Computed values

anatase TiO2 with 1 Y for Ti and 1 interstitial Li in 16 formula units, lowest arrangement found, stress-free, space group P1, the ideal anatase cell's axes a ≤ b / r2SCAN+rVV10 (remark: not checked against measurements) / lattice constant a: 3.813 Å / lattice constant b: 3.830 Å / lattice constant c: 9.602 Å / volume per formula unit: 35.05 Å³ / largest deviation of a cell angle from 90°: 0.1 degrees
MoTe2 (2H polytype, P63/mmc) containing 2.6×10²⁰ Re atoms per cm³ on 2% of its Mo lattice sites, bulk vdW solid, neutral dopant array, undoped-host lattice parameters from r2SCAN+rVV10, site point group mm2, SOC off / r2SCAN on r2SCAN+rVV10 geometries (remark: not checked against measurements; another form is close in energy, and other methods may prefer it) / band velocity relative to the undoped band's (corrected for the array's band folding, conduction band, at the level that one electron per dopant would reach): 0.97 / spectral weight kept by the unfolded band (conduction band, at the level that one electron per dopant would reach): 94 % / share of the band on Re (conduction band, at the level that one electron per dopant would reach): 2.3 % / share of the band on the replaced atom before doping (conduction band, at the level that one electron per dopant would reach): 1.6 %
iPrOH adsorbed on hydroxylated monoclinic HfO2(001), with 7.6 bridging OH per nm², coverage 0.95 × 10¹⁴ cm⁻², molecular state / rev-vdW-DF2//r2SCAN+rVV10 (remark: not checked against measurements) / adsorption energy (negative if bound): -1.10 eV
reaction [Sc(C6H5O7)(H2O)4](aq) ⇌ [Sc(C6H5O7)(OH)(H2O)3]⁻(aq) + H⁺(aq), ligand, in any protonation state: citrate / PBE0-D3(BJ)/SMD//B3LYP-D4 with 12 explicit outer waters (remark: the same calculation in ωB97M-V/SMD missed its lab check; the method's mean absolute error on like measurements is 2.2 log units) / pKa at 25 °C: 8.0
4-atom In cluster on the bare, p(2×2)-reconstructed Ge(100) surface with buckled dimers, not reacted with the substrate / PBEsol (remark: the same calculation in r2SCAN+rVV10 missed its lab check; may include a change of the surface itself) / energy of the heaped or upright form less the flat-lying form: 1.32 eV
breaking of the Si-O bond in a cluster model of SiO2, Si(OSiH3)(OH)2-OSiH3, on reaction with F⁻ in the aqueous phase, with 2 extra explicit water molecules and 1 M etchant, via an associative route / ωB97M-V/C-PCM//B3LYP-D4 (remark: this method missed its lab check; the change with temperature is unreliable) / log10 of the Eyring rate per bond in s⁻¹ (80 °C, 1 mol/L of etchant): 4.6
gas-phase dissociation ZnMe(NiPr2)⁺ → ZnMe + NiPr2⁺ (rearranged) / ωB97M-V//ωB97X-D3(BJ) (remark: not checked against measurements) / dissociation energy at 0 K: 0.65 eV
pristine W(110), ordered monolayer of the carboxylic acid C8H8O2 (R-COOH → RCOO* + ½ H2, R = benzyl) / optB88-vdW on rev-vdW-DF2 geometries (remark: this kind of calculation missed its lab check; at one density or more, a carboxylate has bent over, and binds through its carbon too) / packing density with the lowest energy per molecule (out of 3.54, 4.04 and 4.72): 3.54 molecules/nm²
SiO2 (amorphous, OH surface density 4.1/nm²), etch step (*O)3SiF + CF4(g) → (*O)2SiF2 + *OCF3 (CF4 breaking the Si-O back bond), fourfold-coordinated Si, initially 1.58 Å from F and 1.60/1.61/1.63 Å from its O neighbors, 1.63 Å bond dissociates, 1.45 nm² simulation cell / r2SCAN+rVV10 (remark: one patch of a glass that a learned potential made; one site of one small amorphous model; the reference surface relaxed to a lower form; the surface is metastable, as it has a lower form) / change in the cell's outward dipole (with the products adsorbed, from the surface before the step): -0.12 e Å
amorphous InGaZnO_x (In/Ga/Zn molar ratio 1/1/4), Ga atom (bonded to 4 O; 3.28 Å from the defect) at interstitial H (charge -1; as a hydroxyl; nearest metals Zn at 2.3 Å, Zn at 2.5 Å, Zn at 2.5 Å, Zn at 2.6 Å and Ga at 2.9 Å) / HSE06 on r2SCAN geometries (remark: such values missed their lab check; a learned potential made the glass; it may ionize in a larger cell; metals trap two of the electrons, and in HSE06 such forms are almost never as stable as charge +1; includes a lasting rearrangement of the glass) / quadrupole coupling C_Q of ⁷¹Ga: 22.9 MHz
Ca+Nb co-substituted HfO2 with the tetragonal P42/nmc structure (cation-site fractions: 6.25% Ca, 12.5% Nb), 0 GPa, Hf26Nb4Ca2O64 quasirandom supercell, single configuration / r2SCAN+rVV10 (remark: the tetragonal cell is distorted, and is tetragonal only on average; the cell is held, and may deform if free) / effective polar phonon frequency: 201 cm-1
Mo(110)(2×1)-O at half-monolayer coverage, threefold-hollow sites, one impact of a neutral 25 eV Kr atom, incident along the normal, on a line that passes 0.97 Å from Mo 0.1 Å below the top and 1.70 Å from Mo at the top, slab at 0 K, at the moment of the greatest force on the projectile / r²SCAN (remark: not checked against measurements; one trajectory, not a mean) / potential energy (relative to the slab at rest and the projectile far away): 12.43 eV
indium gallium zinc oxide (space group R3m, rhombohedral), Al_i center, ordered structure, +3 charge state / PBEsol (remark: its small supercell probably lowers the symmetry) / on-site force constant of Al (softest direction): 12.2 eV/Å² / on-site force constant of Al (intermediate direction): 18.3 eV/Å² / on-site force constant of Al (stiffest direction): 29.4 eV/Å²
sigma-5 (310)[001] symmetric tilt grain boundary in fcc Rh with In impurity, 1 solute atom per 0.91 nm² / PBEsol (remark: only its sign in r2SCAN was checked against measurements) / Rice-Wang change in the work of separation per solute atom (negative if embrittling) (solute at its most stable site on either fracture surface): -1.13 eV
Zn substituting for Al at the Σ5 (310)[001] symmetric tilt grain boundary in θ-CuAl2, number of solute atoms per unit GB area = 2.2 nm⁻² / r2SCAN + Landauer transport (remark: this method missed its lab check on pure metals' clean boundaries; may include another fault beside the boundary; may not be converged) / specific resistance added to the clean boundary's: 0.015 fΩ m² / specific resistance: 0.517 fΩ m² / mean electron reflection probability: 32.4 % / Landauer conductance per area: 0.6258 ×10¹⁵ S/m²
the reaction CH3CH(CH3)OH* → CH3CH(CH3)O* + H* on Si/Ti-terminated Ti5Si3(0001) / optB88-vdW//rev-vdW-DF2 (remark: not checked against measurements; the program warned about an electronic state) / reaction energy (each species adsorbed separately): -2.97 eV
hydroxylated cubic bixbyite In2O3(111) with 3.4 bridging OH groups per nm², reaction O-H* + Zr(NMe2)4 → O-Zr(NMe2)3* + HNMe2 (first ligand exchange), slab model with a 1.78 nm² lateral cell / rev-vdW-DF2//r2SCAN+rVV10 (remark: not checked against measurements) / adsorption energy before reaction (negative if bound): -1.80 eV / reaction energy (from the separated reactants to the separated products): -1.52 eV / reaction energy (from the separated reactants to the adsorbed products, before desorption): -2.22 eV / desorption energy of the gaseous product: 0.70 eV
ordered In0.25Al0.75As (space group P-43m, cubic), C_Al center, atomically ordered alloy / DD-RSH-CAM (remark: this method missed its lab check) / transition level above valence band (+1/0): 1.36 eV / transition level below conduction band (+1/0): 0.90 eV / transition level above valence band (0/-1): 1.68 eV / transition level below conduction band (0/-1): 0.58 eV
the reaction ScI3(g) + 5/6 Si3H8(g) → ScSi(s) + 3/2 SiI2(g) + 10/3 H2(g) / RPBE//rev-vdW-DF2 (remark: this method missed its lab check, putting depositions too far uphill) / electronic reaction energy: 2.30 eV / reaction free energy with each gas at 1 bar (200 °C): 0.64 eV / reaction free energy with each gas at 1 bar (300 °C): 0.33 eV / reaction free energy with each gas at 1 bar (400 °C): 0.02 eV
wurtzite ZnS with Mg on 16.7% of the cation sites, stress-free, one quasi-random Zn40Mg8S48 cell / LDA (remark: not checked against measurements) / static permittivity perpendicular to c (at fixed strain): 8.19 / static permittivity along c (at fixed strain): 8.68 / optical permittivity perpendicular to c: 5.73 / optical permittivity along c: 5.85
rock salt AlN with B on 16.7% of the cation sites and Lu on 16.7% of the cation sites, stress-free, one quasi-random Al32B8Lu8N48 cell / HSE06 on r2SCAN+rVV10 geometries (remark: this method missed its lab check) / theoretical band gap (counting any defect levels): 3.69 eV
Ca_i in amorphous Zn2SiO4, charge: +2, configurational average over supercells / r²SCAN (remark: a learned potential made the glass) / Bader charge of Ca (at the start of migration): 1.66 e / net spin moment (at the start of migration): 0.0 μB / distance from Ca to its nearest atom (at the start of migration): 2.29 Å / strain energy of the glass (at the start of migration): 2.36 eV
amorphous Al2O3 on amorphous In3GaZn2O8, Zn atom (bonded to 3 O at 1.99 to 2.12 Å and 1 Zn at 2.48 Å; 2.0 Å from the defect's centre; 7.3 Å into the amorphous In3GaZn2O8 from the other interface) at an O vacancy (charge 0; 6.8 Å into the amorphous In3GaZn2O8 from the interface) in a stack / PBEsol ΔSCF on HSE06 geometries (remark: atoms' shifts narrowly missed their lab check; one small model of the interface; includes a wider rearrangement of the stack; atoms move off their sites) / core-level Zn 2p binding-energy shift (relative to the same atom without the defect): -0.45 eV / initial-state part of the Zn 2p shift (relative to the same atom without the defect): 0.34 eV / final-state (screening) part of the Zn 2p shift (relative to the same atom without the defect): -0.79 eV
planar-constrained hexagonal h-AlN with 4.17% of the cations replaced by Ga and 4.17% by Y, 0 GPa, Al44Ga2Y2N48 quasirandom supercell, single configuration / HSE06 on r2SCAN+rVV10 geometries (remark: this method missed its lab check) / theoretical band gap (counting any defect levels): 4.26 eV